bare Ru(0001), band of the antisymmetric C-H stretch of CH2 bonded to C and three Ru (one mode per cell) at the reacting site after the step ZnEt2 → ZnEt* + Et*, 1.0 nm² cell; PBEsol (remark: the product may have lower forms); mean length of the stretching bonds: 1.186 Å
the reaction Ta(CH3O)5(NH2)* + H* → Ta(CH3O)4(NH2)* + CH3OH* on N-terminated ε-TaN(10-11); r²SCAN+rVV10//rev-vdW-DF2 (remark: this method puts whole depositions too far uphill; a bond is so stretched that an adsorbate may be little more than its pieces); reaction energy (each species adsorbed separately): -0.18 eV
extra Si atom at an interstitial site near the SiO2/Si3N4 interface, 2.3 Å from interface 1 on the a-Si3N4 side, q = +2: 2 N neighbours, q = -2: 1 N + 3 Si neighbours; HISS (remark: one site in one model; shallow levels aren't counted; includes a wider rearrangement of the stack; its rebonding leaves an atom further out short of a bond; the defect moves or rebonds away from this site); stable charge with the Fermi level at the VBM of amorphous Si3N4: 2 e; stable charge with the Fermi level at the CBM of amorphous Si3N4: -2 e
surface reaction SiH3N(CH3)2_ad → SiH2N(CH3)2_ad + H_ad on Si-terminated CoSi2(111) in the presence of 9.0 coadsorbed Cl per nm², slab cell with a surface area of 1.12 nm²; harmonic transition-state theory on RPBE//rev-vdW-DF2 (remark: the surface itself rearranges; the layer rearranges into a higher form than its reference, and a lower one may exist; may include a further rebuilding of the surface; may be too fast, as any rise to the separated fragments isn't counted; the reactant is unbound in this method, so this means little); log10 of the forward rate constant in s⁻¹ (200 °C): -8.9; log10 of the forward rate constant in s⁻¹ (300 °C): -5.3; log10 of the forward rate constant in s⁻¹ (400 °C): -2.8
amorphous In-Ga-Zn oxide (In:Ga:Zn = 1:3:6), Zn atom (bonded to 4 O at 1.94 to 2.03 Å), defect-free, quenched sample 8; r2SCAN (remark: such values missed their lab check; a learned potential made the glass); quadrupole coupling C_Q of ⁶⁷Zn: 20.1 MHz; field-gradient asymmetry η: 0.60
palladium (111) surface, bare before adsorption, with 11.4 × 10¹⁴ Br atoms/cm² adsorbed, 0.79 nm² slab cell; r²SCAN+rVV10 (remark: a rebuilt layer, which a real surface needn't reach; its electronic state is in doubt; r2SCAN+rVV10's magnetism here may be an artefact); number of broken back bonds in the cell: 16
C in Fd-3m, substitutional Ba (BaC), in the q = -2 charge state; PBEsol (partly with r²SCAN force constants) + T-matrix (remark: not checked against measurements; from a small supercell, whose images affect the defect strongly); lowest resonant phonon-scattering frequency (sharp or broad, from the scattering phase shifts): 4.5 THz
interstitial H near the interface of amorphous Al2O3 on amorphous Si3N4, 4.0 Å into the amorphous Si3N4 from interface 2, bonded to 1 N at charge +1, bonded to 1 N at charge -1; HSE06 (remark: one site in one model; a metastable level; the H stays a proton, with its electrons on the stack's own atoms; this method missed its lab check); transition level above valence band of amorphous Si3N4 (0/-1): 0.48 eV; transition level below conduction band of amorphous Si3N4 (0/-1): 3.97 eV; transition level above valence band of amorphous Al2O3 (0/-1): 2.60 eV; transition level below conduction band of amorphous Al2O3 (0/-1): 2.83 eV
the reaction Ir(EtCp)(cod)* → Ir(cod)* + (EtCp)* on Ir(211) precovered with 1.1 (EtCp) per nm², 1.82 nm² cell, cod: 1,5-cyclooctadiene; harmonic transition-state theory on rev-vdW-DF2 (remark: this method missed its lab check on clean surfaces' barriers; the barrier may be far too high, as the path may not begin at the reactant's lowest pose; the layer rearranges into a higher form than its reference, and a lower one may exist; the search may have missed a lower arrangement of the layer; the path may rise further; any barrier to entering the layer is left out; only an estimate, as no saddle converged; may be too fast, as any rise to the separated fragments isn't counted); log10 of the reaction probability per collision from the gas (300 °C, if the layer doesn't block it): -0.8
amorphous InGaZnO4 of low density (5.24 g/cm³), Ga atom (with a share of the trapped electrons; neighbours O at 1.86, 1.88 and 1.89 Å; nearest metal Zn at 2.59 Å; 1.56 Å from the defect) at an O vacancy with one H 2.4 Å away (charge -1; as H on metal; the missing O was bonded to 1 Ga and 2 Zn; the metals nearest to the vacant site are Zn at 1.5 Å, Ga at 1.6 Å, Zn at 1.6 Å, Zn at 3.5 Å and Ga at 3.6 Å); r2SCAN (remark: not checked against measurements; a learned potential made the glass; metals trap two of the electrons, and in HSE06 such forms are almost never as stable as charge +1; without the cell's charged background, about 0.2 eV higher per unit of positive charge; with the core hole its sign may differ); initial-state Ga 1s binding-energy shift (relative to its element's mean in the defect-free film): -0.44 eV; initial-state Ga 1s binding-energy shift (relative to the same atom without the defect): 0.30 eV
amorphous Ga2O3, O atom (bonded to 3 Ga; 2.82 Å from the defect) at an O vacancy holding one H (charge +1; as H on metal; the missing O was bonded to 3 Ga; nearest metals Ga at 1.9 Å, Ga at 2.2 Å, Ga at 2.2 Å, Ga at 3.2 Å and Ga at 3.4 Å); HSE06 on r²SCAN geometries (remark: such values missed their lab check; a learned potential made the glass); quadrupole coupling C_Q of ¹⁷O: 5.82 MHz
the reaction SiCl2CH3* → CH3* + SiCl2* on Si-terminated HfSi(210) (axes b < c < a); harmonic transition-state theory on r²SCAN+rVV10//rev-vdW-DF2 (remark: the same calculation in rev-vdW-DF2 missed its lab check on barriers); log10 of the forward rate constant in s⁻¹ (200 °C): -1.9; log10 of the forward rate constant in s⁻¹ (300 °C): 0.7; log10 of the forward rate constant in s⁻¹ (400 °C): 2.5; log10 of the backward rate constant in s⁻¹ (300 °C, per site at unit coverages): 8.8
Si(100)-(2×1), with one H on each dimer atom, etch step (*Si)SiI3 + I2(g) → *SiI + SiI4(g) (I2 breaking the last Si-Si back bond; once the site has reacted with 2 HI), 1.18 nm² cell; r²SCAN+rVV10 (remark: its k-points omit Γ, so the gap may be too wide); highest occupied level of the slab (before the step, relative to vacuum): -5.51 eV; lowest unoccupied level of the slab (before the step, relative to vacuum): -3.72 eV
(Sc, Mo) co-doped monoclinic ZrO2 (P21/c) with 12.5% Sc and 6.25% Mo on the cation sites, zero external stress, random alloy modelled by one Zr26Sc4Mo2O64 SQS; r²SCAN+rVV10; mean Bader charge of Sc: 2.12 e; mean Bader charge of Zr: 2.68 e; mean Bader charge of Mo: 2.84 e; mean Bader charge of O: -1.31 e
pristine NiAl(110) after an uptake of 4.3 Cl atoms nm⁻², recoil ejection of Al from the surface, kick along the outward normal to the Al atom, which has 6 Al-Ni, 4 Al-Al and 1 Al-Cl bonds to the surface and lies 1.92 Å below the highest atom, 0.92 nm² cell at 0 K; r2SCAN; mean Bader charge of the Ni bonded to it (before the kick): -1.64 e
the reaction HCl* → Cl* + H* on Ni-terminated δ-Ni2Si(100) (axes b < a < c) precovered with 3.8 SiCl per nm², 1.05 nm² cell; harmonic transition-state theory on RPBE//rev-vdW-DF2; log10 of the forward rate constant in s⁻¹ (200 °C): 10.8; log10 of the forward rate constant in s⁻¹ (300 °C): 11.0; log10 of the forward rate constant in s⁻¹ (400 °C): 11.2; log10 of the backward rate constant in s⁻¹ (300 °C, per site at unit coverages): 6.2
luzonite Ga0.75Al0.25As in P-43m, substitutional Zn on the Ga site (ZnGa), alloy with ordered site occupancies; HSE06; distance from the Zn atom to its nearest neighbour, As (charge -1): 2.45 Å; displacement of the Zn atom from the lattice site (charge -1): 0.00 Å
SnF4(001), reaction Sn(NH3)2* + 4 F* → Sn vacancy + SnF4(NH3)2(g) at a top Sn atom (originally bonded to 6 F), 1.65 nm² cell; RPBE//r²SCAN+rVV10 (remark: not checked against measurements); desorption energy of the etch product: 1.82 eV
threefold-coordinated Si atom with one dangling bond and three C neighbours, near the interface between SiO2 and 4H-SiC(11-20), 0.8 Å into the 4H-SiC from interface 1, total charge 0, reaction: Si-H + H′2 → Si-H′ + HH′; r²SCAN+rVV10 + transition-state theory with a kT/h prefactor (remark: one path at one site in one model; an end point may not be fully relaxed; the same calculation in HSE06 missed its lab check); log10 of the zero-point-corrected forward rate per second (at 125 °C): -21.1; log10 of the zero-point-corrected forward rate per second (at 400 °C): -7.0
baddeleyite (ZrO2), substitutional Si on the Zr site complexed with substitutional Ga on the Zr site (SiZr–GaZr), charge -1, atom: Si with 4 O at 1.65 to 1.68 Å, part of the defect; PBEsol ΔSCF on r²SCAN geometries (remark: such values missed their lab check; the frozen core may make Si's shifts 10 to 20% too large); core-level Si 2p binding-energy shift (relative to Si on Zr's site at charge 0): -0.54 eV
O absorbed interstitially just under the (111) surface of Cu, O coverage 9.9 atoms/nm² (5 per cell), most weakly bound atom at its most stable subsurface site within 2.15 Å of the surface, the rest staying adsorbed; r²SCAN+rVV10 on rescaled rev-vdW-DF2 geometries (remark: the same calculation in rev-vdW-DF2 missed its lab check on pure metals; the layer reconstructs the surface, and other reconstructions may be lower; a host atom moved far off its site; metastable, as a structure with a displaced host atom lies lower; reference state: metastable, as a structure with a displaced host atom lies over 1 eV lower); energy relative to O on the surface: -0.84 eV
single Ar atom on suspended graphene containing a Stone–Wales defect; transition-state theory on RPBE-D3(0) on r²SCAN+rVV10 geometries (remark: not checked against measurements; bonds of the sheet break open; rough, by a factor of ten or more; no tunnelling); log10 of the rate of crossing the barrier through the sheet in s⁻¹ (per opening, from the gas at 1 bar, 25 °C): -232.3; log10 of the rate of crossing the barrier through the sheet in s⁻¹ (per opening, from the gas at 1 bar, 400 °C): -99.8
intermediate of the gas-phase protolysis Ir(hfac)(CO)2 + HI → IrI(CO)2 + Hhfac, singlet, whose only reacting bonds are the old Ir-O and the new Ir-I; Hhfac: hexafluoroacetylacetone (enol), hfac: hexafluoroacetylacetonate; ωB97X-D3(BJ); entropy at 298 K and 1 bar relative to the separated reactants: -150.1 J/(mol K); Ir-H distance (additional bond between the two reactants): 1.56 Å; Ir-H Mayer bond order (additional bond between the two reactants): 0.87; C-I distance (additional bond between the two reactants): 4.54 Å; C-I Mayer bond order (additional bond between the two reactants): 0.13; total Hirshfeld charge on the first reactant's atoms: 0.21 e
amorphous In-Ga-Zn oxide (In:Ga:Zn = 3:1:2), O atom (bonded to 1 In and 3 Zn; 3.90 Å from the defect) at interstitial H (charge -1; as a hydroxyl; nearest metals Ga at 2.3 Å, Zn at 2.6 Å, In at 2.7 Å, Ga at 2.8 Å and In at 2.8 Å); r2SCAN (remark: such values missed their lab check; a learned potential made the glass; it may ionize in a larger cell; metals trap two of the electrons, and in HSE06 such forms are almost never as stable as charge +1); quadrupole coupling C_Q of ¹⁷O: 1.71 MHz; field-gradient asymmetry η: 0.32
theta-Al2O3, H interstitial defect complexed with an Al vacancy (H_{i}–V_{Al}), charge 0, C1 symmetry, local vibrational mode: the only one, mainly a stretch of O-H; HSE06 at r²SCAN's lattice; harmonic wavenumber: 3778 cm-1
gas-phase reaction Hf(OMe)3(OSiMe3) → Hf(OMe)3 + OSiMe3; a collision-limit estimate on ωB97M(2)//PBE0-D3(BJ) (remark: not checked against measurements); log10 of an upper bound on the high-pressure rate constant in s⁻¹ (200 °C): -42.8; log10 of an upper bound on the high-pressure rate constant in s⁻¹ (300 °C): -31.7; log10 of an upper bound on the high-pressure rate constant in s⁻¹ (400 °C): -23.9
interstitial O near the Si(001)/Si4O5N2 interface, 2.7 Å into the amorphous Si4O5N2 from interface 1, bonded to 1 N + 1 Si at charge 0, bonded to 2 Si at charge -2, Fermi level at the VBM of Si, against O2 molecules; HSE06 (remark: one site in one model; not converged with the cell's size; not checked against measurements); formation energy (charge -1): 0.63 eV
As1 Ga1 in F-43m, germanium on the gallium sublattice at the As-core 90° Shockley partial dislocation, Burgers vector 1/6⟨112⟩, line along ⟨110⟩, glide plane (111), core structure: glide set, with the double-period reconstruction, one defect per 16.0 Å of line; HSE06 on r²SCAN geometries (remark: the same calculation in r2SCAN missed its lab check in Si; includes the potential of a charged line, which depends on the cell); binding energy to the dislocation (positive if they attract, Fermi level at mid-gap, charge -1 at the core and +1 in the bulk): 0.02 eV; binding energy to the dislocation (positive if they attract, charge +1): -0.04 eV
near-interface Ga dangling bond with three As back-bonds at Al2O3/In0.5Ga0.5As(110), 1.2 Å into the In0.5Ga0.5As from interface 1, the upper (110) face of In0.5Ga0.5As against Al2O3, total charge 0, reaction: Ga• + NH3 → Ga-NH2 + H; r²SCAN+rVV10 + transition-state theory with a kT/h prefactor (remark: one path at one site in one model; the released atom ends up bonded, not free; not checked against measurements); log10 of the zero-point-corrected forward rate per second (at 125 °C): 2.3; log10 of the zero-point-corrected forward rate per second (at 400 °C): 6.8
CH3CH2I* dissociation to C2H5* + I* on (CH3)3CN/Mo(110) with 2.9 (CH3)3CN species/nm², slab cell with a surface area of 1.75 nm²; harmonic transition-state theory on RPBE//rev-vdW-DF2 (remark: the reactant is unbound in this method, so this means little); log10 of the forward rate constant in s⁻¹ (200 °C): 6.1; log10 of the forward rate constant in s⁻¹ (300 °C): 7.3; log10 of the forward rate constant in s⁻¹ (400 °C): 8.0
intermediate in the aqueous cleavage of the Sn-O bond of Sn(OH)3-OSn(OH)2CH3 (a cluster model of a tin-oxo resist) by HF with H3O⁺, 3 further explicit waters, etchant at 1 mol/L, its parts already together, a path on which the metal first binds the new group; at this point: with the bond whole and a new group other than water on the metal; ωB97M-V/SMD//B3LYP-D4; Sn-O Wiberg bond order (bond to the leaving group): 0.38; intrinsic atomic orbital charge on the central Sn: 2.00 e; intrinsic atomic orbital charge on the leaving O: -0.86 e; Sn-F Wiberg bond order (new bond): 0.46
NbSi2 in P6222, Zr migration by the vacancy mechanism, on Nb's site, paired with a vacancy of Nb, rich limits set by the pure elements or spontaneous vacancies, ignoring other compounds; r2SCAN (remark: this method missed its lab check; an upper bound; diffusion in real samples may be far faster); activation energy of diffusion with equilibrium vacancies (Nb-rich): 8.71 eV; activation energy of diffusion with equilibrium vacancies (Si-rich): 7.10 eV